Computed values

At the r2SCAN level, Ba2O6SnTi (space group P4/mmm) shows a theoretical band gap Eg of 2.1 eV.
According to SCAN, SnMoS2Se2 (space group P-6m2) (+3% biaxial strain in the (0001) plane) has a theoretical band gap Eg of 0.0 eV.
According to LDA, ClNRb4 (space group C2/m) (-1.2% (001) biaxial strain) has a theoretical band gap Eg of 0.0 eV.
According to PBE, GePbRu4 (space group P-6) has a theoretical band gap Eg of 0.0 eV.
According to PBE+D4, NaBiO2 (space group C2/c) (-1.5% uniaxial strain along [001]) has a theoretical band gap Eg of 0.9 eV.
According to HSE06@PBE, MgZnAl4O8 (space group F-43m) (+1.2% biaxial strain in the (001) plane) has a theoretical band gap Eg of 6.0 eV.
Measurements on S2Zr (P-3m1) find a band gap of 1.82 eV. At the HSE06@PBE level, S2Zr (space group P42/nmc) shows a theoretical band gap Eg of 1.9 eV.
According to HSE06, Sc3In2N5 (space group R-3m) (-0.75% biaxial strain in the (0001) plane) has a theoretical band gap Eg of 2.3 eV.